{"compound": "vacancy-compensated Ga-doped zinc-blende ZnO (Ga on 4.17% and vacancies on 2.08% of cation sites)", "system": "0 GPa, Zn45Ga2O48 quasirandom supercell, single configuration", "method": "HSE06 on r2SCAN+rVV10 geometries", "remark": "not checked against measurements", "VBO vs. wurtzite phase, anion-site alignment [eV]": 0.05, "lowest unoccupied level relative to that of the wurtzite phase, aligned at the anions [eV]": -0.11}
{"compound": "calcium and tin co-doped AlN, hexagonal BN-like polymorph with planarity enforced, 4.17% and 4.17% of cation sites respectively", "system": "0 GPa, Al44Ca2Sn2N48 quasirandom supercell, single configuration", "method": "HSE06 on r2SCAN+rVV10 geometries", "remark": "not checked against measurements", "VBO vs. wurtzite phase, anion-site alignment [eV]": 0.79, "lowest unoccupied level relative to that of the wurtzite phase, aligned at the anions [eV]": 0.25}
{"compound": "vacancy-compensated Ca-doped zinc-blende AlN (12.5% of cation sites substituted, 4.17% of N sites vacant)", "system": "0 GPa, Al42Ca6N46 quasirandom supercell, single configuration", "method": "HSE06 on r2SCAN+rVV10 geometries", "remark": "not checked against measurements", "VBO vs. wurtzite phase, anion-site alignment [eV]": 0.21, "lowest unoccupied level relative to that of the wurtzite phase, aligned at the anions [eV]": 0.55}
{"compound": "cubic zinc-blende GaN with 2.08% of the cations substituted by Li and 4.17% by Si", "system": "0 GPa, Ga45Si2LiN48 quasirandom supercell, single configuration", "method": "HSE06 on r2SCAN+rVV10 geometries", "remark": "not checked against measurements", "VBO vs. wurtzite phase, anion-site alignment [eV]": -0.05, "lowest unoccupied level relative to that of the wurtzite phase, aligned at the anions [eV]": -0.19}
{"compound": "cubic zinc-blende AlN with 25% of the cations substituted by Zn and 8.33% by Mo", "system": "0 GPa, Al32Zn12Mo4N48 quasirandom supercell, single configuration", "method": "HSE06 on r2SCAN+rVV10 geometries", "remark": "not checked against measurements; an electronic state is unsure", "VBO vs. wurtzite phase, anion-site alignment [eV]": -0.37, "lowest unoccupied level relative to that of the wurtzite phase, aligned at the anions [eV]": 0.42}
{"compound": "zincblende GaN with 4.17% Cr cation substitution", "system": "0 GPa, Ga46Cr2N48 quasirandom supercell, single configuration", "method": "HSE06 on r2SCAN+rVV10 geometries", "remark": "not checked against measurements", "VBO vs. wurtzite phase, anion-site alignment [eV]": 0.12, "lowest unoccupied level relative to that of the wurtzite phase, aligned at the anions [eV]": -0.18}
{"compound": "cubic zinc-blende Al0.75Sc0.25N with 2.08% of the cations substituted by Zn and 2.08% by Zr", "system": "0 GPa, Al34Sc12ZrZnN48 quasirandom supercell, single configuration", "method": "HSE06 on r2SCAN+rVV10 geometries", "remark": "not checked against measurements", "VBO vs. wurtzite phase, anion-site alignment [eV]": 0.07, "lowest unoccupied level relative to that of the wurtzite phase, aligned at the anions [eV]": -0.94}
{"compound": "cubic zinc-blende AlN with 16.7% of the cations substituted by Ca and 16.7% by Ge", "system": "0 GPa, Al32Ca8Ge8N48 quasirandom supercell, single configuration", "method": "HSE06 on r2SCAN+rVV10 geometries", "remark": "not checked against measurements", "VBO vs. wurtzite phase, anion-site alignment [eV]": -0.14, "lowest unoccupied level relative to that of the wurtzite phase, aligned at the anions [eV]": 0.03}
{"compound": "cubic zinc-blende AlN with 2.08% of the cations substituted by Li and 4.17% by Si", "system": "0 GPa, Al45Si2LiN48 quasirandom supercell, single configuration", "method": "HSE06 on r2SCAN+rVV10 geometries", "remark": "not checked against measurements", "VBO vs. wurtzite phase, anion-site alignment [eV]": 0.07, "lowest unoccupied level relative to that of the wurtzite phase, aligned at the anions [eV]": -1.33}
{"compound": "cubic zinc-blende AlN with 8.33% of the cations substituted by Be and 8.33% by Sn", "system": "0 GPa, Al40Be4Sn4N48 quasirandom supercell, single configuration", "method": "HSE06 on r2SCAN+rVV10 geometries", "remark": "not checked against measurements", "VBO vs. wurtzite phase, anion-site alignment [eV]": 0.02, "lowest unoccupied level relative to that of the wurtzite phase, aligned at the anions [eV]": -0.04}
{"compound": "Sr/Ti co-doped rocksalt AlN with 8.33% Sr and 8.33% Ti on the cation sites", "system": "0 GPa, Al40Sr4Ti4N48 quasirandom supercell, single configuration", "method": "HSE06 on r2SCAN+rVV10 geometries", "remark": "not checked against measurements", "VBO vs. wurtzite phase, anion-site alignment [eV]": 0.10, "lowest unoccupied level relative to that of the wurtzite phase, aligned at the anions [eV]": -0.05}
{"compound": "layered hexagonal (held flat) GaN with Ca on 12.5% of the cation sites and Sn on 12.5% of the cation sites", "system": "stress-free, one quasi-random Ga36Ca6Sn6N48 cell", "method": "HSE06 on r2SCAN+rVV10 geometries", "remark": "not checked against measurements", "VBO vs. wurtzite phase, anion-site alignment [eV]": 0.02, "lowest unoccupied level relative to that of the wurtzite phase, aligned at the anions [eV]": 0.12}
{"compound": "zinc blende Al0.75Sc0.25N with Zn on 8.33% of the cation sites and Zr on 8.33% of the cation sites", "system": "stress-free, one quasi-random Al28Sc12Zr4Zn4N48 cell", "method": "HSE06 on r2SCAN+rVV10 geometries", "remark": "not checked against measurements", "VBO vs. wurtzite phase, anion-site alignment [eV]": -0.01, "lowest unoccupied level relative to that of the wurtzite phase, aligned at the anions [eV]": -0.15}